First-principles data

compound & symmetry & case & functional & quadrupole coupling eQVzz/h of ⁶⁹Ga [MHz] & net spin on the atom (in its Voronoi cell) [electrons] \\
\hline
gallium mononitride (GaN) & - & Cd-for-Ga substitution paired with a Cd-for-Ga substitution (Cd(Ga)–Cd(Ga)), charge +1, spin 3/2, about C1 symmetry, nucleus: Ga with 4 N at 1.94 Å, 3.86 Å from the atom with the most spin & PBEsol on HSE06 geometries & 6.39 & 0.001 \\
beta-Ga2O3 & C2/m & Be on Ga's site next to Hf on Ga's site, charge +1, spin 1/2, on the Ga site with 4 O at a mean 1.84 Å and the Ga site with 6 O at a mean 2.00 Å, about C1 symmetry, nucleus: Ga with 6 O at 1.91 to 2.11 Å, 2.11 Å from the atom with the most spin & PBEsol on HSE06 geometries & 18.4 & -0.006 \\
wurtzite AlN & P63mc & Ga on Al's site next to interstitial N, charge +1, spin 1, about Cs symmetry, nucleus: Ga with 4 N at 1.89 to 1.96 Å, part of the defect, 1.96 Å from the atom with the most spin & PBEsol on HSE06 geometries & 44.7 & 0.038 \\